Simulation summary

formula  symmetry  theory  result
LaI2  P-3m1  r2SCAN+rVV10  density 5.45 g/cm3; ΔE vs. competing phases 72 meV/atom; atomization energy per atom 3.96 eV atom⁻¹; density of states at the Fermi level 0.71 per eV per atom
MgAuScS3  R3m  r2SCAN+rVV10  B0 65 GPa
LiClO4·H2O  P1  GW (G0W0 from r2SCAN)  calculated bandgap energy 10.09 eV
Cs2ThMoO6  Fm-3m  DFT-HSE06  calculated bandgap energy 3.17 eV